Computed values

| compound | symmetry | method | remark | result |
|---|---|---|---|---|
| Ca2LaNbO6 | I4/m, No. 87 | MACE-MPA-0 (machine-learned potential) | without LO-TO splitting | top optical phonon 776 cm⁻¹ |
| SrAl2S4 | I422, No. 97 | WC | - | calculated smallest direct gap 3.827 eV |
| MgCd4SeTe4 | Imm2, No. 44 | r2SCAN+SOC | - | hole mass (harmonic mean over directions) 0.232 m_e |
| ZrTaPt | P4/nmm, No. 129 | EAM (force field) | doubtful: it relaxed to a cell whose proportions differ from the given one's by over 8% | lowest optical phonon at the zone centre (negative if imaginary) 64.51 cm⁻¹ |